Calculated properties

r2SCAN gives Sc2CuIn3 (#25) a stiffness coefficient c44 of 32.8 GPa, a stiffness coefficient c55 of 44.4 GPa and a stiffness coefficient c66 of 48.2 GPa.